Calculated properties

alpha-quartz silica in P3221, trigonal, silver substituting for silicon (Ag_{Si}), charge -2, spin 1/2, about C2 symmetry, nucleus: Ag with 4 O at 1.98 to 2.19 Å, part of the defect and with the most spin; HSE (remark: transition-metal guests' couplings missed their lab check; the orbital term is left out, and may be large); ¹⁰⁷Ag HFC tensor eigenvalue with the smallest absolute value: -0.84 MHz; ¹⁰⁷Ag A-tensor principal component (second largest in magnitude): 9.65 MHz; principal ¹⁰⁷Ag hyperfine coupling constant of largest magnitude: -111 MHz; core-polarization part of the isotropic ¹⁰⁷Ag hyperfine coupling: 19.8 MHz